Computed values

1. amorphous SiO2 with 4.1×10¹⁴ OH/cm², reaction O-H* + MoCl5 → O-MoCl4* + HCl at a full inhibitor layer of butanoic acid (bound by nPrCOOH + OH* → C4H7O2* + H2O; 3.4 per nm²), less one molecule per cell,, 1.45 nm² periodic slab, gas held at 10 Pa: transition-state theory on r²SCAN+rVV10 (remark: not checked against measurements; an unconfirmed saddle; one patch of a glass that a learned potential made; the separated products may be too high; the slab has a lower form; with estimated vibrations) log10 of the net rate per site in s⁻¹, ignoring competing reactions (250 °C) 1.3, log10 of the net rate per site in s⁻¹, ignoring competing reactions (400 °C) 0.8, log10 of the net rate per site in s⁻¹, ignoring competing reactions (550 °C) 0.6